Calculated properties

Within r2SCAN+rVV10, the ligand transfer F* + B(CH3)3 → CH3* + BF(CH3)2, which hands CH3 to a top La atom (originally bonded to 9 F) on LaF₃(0001) (1.33 nm² surface cell) (remark: the saddle covers only a later part of the step) is found to have a TS Bader partial charge on the reacting La atom of 2.37 e, a TS Bader partial charge on the reacting F atom of -0.86 e, a TS Bader partial charge on the reacting B atom of 2.18 e and a TS Bader partial charge on the reacting C atom of -0.46 e.